Calculated properties

compound & space group & system & theory & remark & result & experiment \\
\hline
CoCuSnBi & P3m1, no. 156 & neutral Bi-site vacancy (VBi), 36-atom cell, from the pure elements & PET-OMat-S (machine-learned potential) & - & defect formation enthalpy ΔH$_{f}$ 2.00 eV & - \\
ordered Na$_{0.5}$Li$_{0.5}$HS & C2, no. 5 & As on the S site (AsS), 1 in 8 & SOGGA & - & net spin magnetic moment per cell 1 Bohr magnetons & - \\
MnPd$_{4}$(110) surface & I4/m, no. 87 & 4.3 Å film & r2SCAN+SOC & not the ground state & net magnetic moment μ 1.05 μ_B/atom & - \\
Ca$_{2}$WO$_{5}$ & C2, no. 5 & - & PBEsol & - & volume per atom 14.9 Å3/atom & - \\
La2GaTe & Cmcm & Cd substituting for Ga, 1 in 8 & PBEsol & - & substitution energy E$_{sub}$ 0.80 eV & - \\
CaZrIr$_{2}$(110) surface & P4/mmm, no. 123 & 11.4 Å film & r2SCAN+SOC & - & work function Φ 3.69 eV & - \\
Sr$_{6}$IrRhC$_{6}$P$_{4}$N$_{2}$ & Pm, no. 6 & - & r2SCAN+rVV10 & doubtful: the gap is so narrow that the bands may be inverted & hole conductivity effective mass (directional harmonic mean) 0.870 mₑ & - \\
Au$_{4}$GaSnSb$_{2}$(100) surface & I4/mmm, no. 139 & 5.6 Å film & HSE06 & doubtful & density of states N(E) averaged over approximately E$_{F}$ ± 0.2 eV 0.466 states/eV per atom & - \\
ThCl4 & I41/a & (101) surface, 11.5 Å film & HSE06 & - & average nearest-neighbor distance ⟨d$_{NN}$⟩ 2.718 Å; slab thickness between the outermost nuclei 12.04 Å; minimum distance between any two atoms 2.538 Å & - \\
LiSbO$_{3}$ & R-3c, no. 167 & - & HSE06 & - & computed direct gap E$_{g}$,dir 3.993 eV & - \\
Mg$_{4}$In$_{4}$Sn & I4/mmm, no. 139 & - & r2SCAN & - & heat of formation -0.07 eV per atom & - \\
Zr$_{2}$Si & I4/mcm, no. 140 & - & SCAN+rVV10 & - & density of states N(E) averaged over approximately E$_{F}$ ± 0.4 eV 0.537 states/eV per atom & - \\
Rb$_{2}$Hg$_{4}$ScAlTe$_{8}$ & P222, no. 16 & - & r2SCAN & - & effective mass of electrons 0.34 mₑ & - \\
TiNiGe$_{2}$ & P4/nmm, no. 129 & - & PBEsol & - & heat of formation -0.53 eV per atom & - \\
AgAlO$_{2}$ & Pna2$_{1}$, no. 33 & Na on the Ag site (NaAg), 1 in 8 & r2SCAN+SOC & - & computed largest energy gap near the Fermi level 1.405 eV; computed HOMO-LUMO gap 1.405 eV & undoped AgAlO2 (orthorhombic β, Pna21): band gap = 2.95 eV \\
CdIn$_{2}$GeN$_{4}$ & I-42m, no. 121 & - & HSE06 & - & hole conductivity effective mass (directional harmonic mean) 0.301 mₑ & - \\
ScRu$_{2}$Bi & Fm-3m, no. 225 & - & PET-MAD-S 1.6 (machine-learned potential) & - & bulk modulus K 160 GPa & - \\
ScZr$_{2}$Co(100) surface & Pnma, no. 62 & 12.3 Å film & PBEsol & - & work function Φ 3.62 eV & - \\
LuCr$_{4}$Al$_{8}$ & I4/mmm, no. 139 & - & PBEsol & doubtful & maximum spin magnetic moment on a single atom 0.000 Bohr magnetons; spin polarization near the Fermi level 0.05 % & - \\
Ba$_{2}$MgAl$_{2}$As$_{4}$ & C2/m, no. 12 & neutral As-site vacancy (VAs) (3-fold site), 36-atom cell & HSE06 & - & computed largest energy gap near the Fermi level 0.584 eV; computed HOMO-LUMO gap 0.000 eV & - \\
ordered In$_{3}$Se$_{1.5}$S$_{2.5}$ & R3m, no. 160 & P on the S site (PS) (site 1 of 3), 1 in 10 & MACE-MPA-0 (machine-learned potential) & - & substitution energy E$_{sub}$ 0.29 eV & - \\
HfPtGe(001) surface & Pnma, no. 62 & 11.5 Å film & WC & doubtful: it includes the strain energy of another functional's geometry & E$_{surf}$ 2.36 J/m² & - \\
MgSn$_{5}$Te$_{6}$(010) surface & C2/m, no. 12 & 19.8 Å film & r2SCAN & - & average nearest-neighbor distance ⟨d$_{NN}$⟩ 3.028 Å; slab thickness between the outermost nuclei 17.69 Å; minimum distance between any two atoms 2.899 Å & - \\
Co3PdNi3 & I4mm & - & r2SCAN & - & density of states N(E) averaged over approximately E$_{F}$ ± 0.2 eV 0.944 states/eV per atom; spin polarization near the Fermi level -68.42 %; maximum spin magnetic moment on a single atom 2.060 Bohr magnetons & - \\
FePt$_{5}$(110) surface & P4/mmm, no. 123 & 7.7 Å film & SCAN+rVV10 & - & spin polarization near the Fermi level -12.21 %; maximum spin magnetic moment on a single atom 3.446 Bohr magnetons & - \\
V5W2Cr & I4/mmm & (100) surface, 6.3 Å film & HISS & - & work function Φ 5.04 eV & - \\
ordered HgIn$_{0.5}$Al$_{0.5}$Cl$_{2}$ & Cm, no. 8 & Tl on the In site (TlIn), 1 in 4 & DSH+SOC & - & computed largest energy gap near the Fermi level 1.774 eV; computed HOMO-LUMO gap 1.774 eV & - \\
ordered ScAs$_{0.25}$P$_{0.25}$Sb$_{0.5}$ & P4/mmm, no. 123 & - & r2SCAN+SOC & - & volume per atom 22.6 Å3/atom & - \\
CaMgP & I4/mmm, no. 139 & Pb on the Mg site (PbMg), 1 in 10 & r2SCAN & - & lattice constant a 4.162 Å; unit-cell edge length c 14.99 Å; average distance from the impurity site to the 8 nearest atoms 3.001 Å; atomic volume change ΔΩ/Ω$_{0}$ 1.952 % & - \\
Tl$_{2}$HfCl$_{4}$IBr & Cm, no. 8 & - & r2SCAN & - & polycrystalline shear wave velocity 0.868 km/s; elastic Debye temperature θ$_{D}$ 92.03 K & - \\
ZnRe$_{2}$O$_{8}$ & P-3m1, no. 164 & - & LDA & doubtful & hole conductivity effective mass (directional harmonic mean) 2.301 mₑ & - \\
Y$_{2}$NiAl$_{4}$Si$_{2}$ & C2/m, no. 12 & Co on the Ni site (CoNi), 1 in 4 & HSE06 & - & density of states N(E) averaged over approximately E$_{F}$ ± 0.4 eV 0.257 states/eV per atom & - \\